Calculated properties

RbVBr₃ (space group No. 194) by HSEsol -> net moment 0.6 μB per atom
CrIn₂Se₄ (space group No. 74) by DFT-r2SCAN -> net moment 0.5 μB per atom
Fe2CoPt3 (space group P2/m), (110) surface, 9.2 Å film by HISS -> net moment 1.7 μB per atom
BaFe₂H₆, (101̄1)-cut slab, about 9 Å thick (on the ordered crystal's own axes), with Cl for the outermost H by DFT-PBEsol (remark: doubtful: the cells may differ in a second way, such as a distortion that only some of them made, so their differences needn't come from the stated change) -> net moment 0.5 μB per atom
Sc₂NiAs, (010)-cut slab, about 9 Å thick (on the ordered crystal's own axes), with Pd for the outermost Ni by DFT-r2SCAN -> net moment 0.1 μB per atom
TiRhCoSn (space group F-43m), (110) surface, 4.4 Å film by rVV10 (remark: not the ground state) -> net moment 0.0 μB per atom
HfCoNiIn (space group No. 216) by DFT-r2SCAN -> net moment 0.5 μB per atom
GdPt₂Ge₂ (space group No. 129) by MS-B86bl -> net moment 1.5 μB per atom
Co (space group P6/mmm), (0001) surface, 8.8 Å film by DFT-HSE06 (remark: doubtful: the run may have ended in a false, metastable or unconverged electronic or spin state) -> net moment 1.9 μB per atom
Zr₃Mn₃Ge₂Si, (101̄0)-cut slab, about 11 Å thick (on the ordered crystal's own axes) by DFT-r2SCAN -> net moment 0.9 μB per atom
TbTaO₄ (space group No. 15) by DFT-HSE06 -> net moment 1.0 μB per atom
TaVSi (space group No. 189) by DFT-HSE06 -> net moment 0.4 μB per atom
NiTaO4 (space group I41md), (110) surface, 4.6 Å film by DFT-r2SCAN -> net moment 0.2 μB per atom
K₂MnCl₄Br₂ (101) (space group No. 139), 11.3 Å film by HISS -> net moment 0.3 μB per atom
KSr2RuO5 (space group Immm), (100) surface, 7.7 Å film by HISS (remark: not the ground state) -> net moment 0.3 μB per atom
Mn₃CdGe₂ (space group No. 191) by optB86b-vdW -> net moment 1.3 μB per atom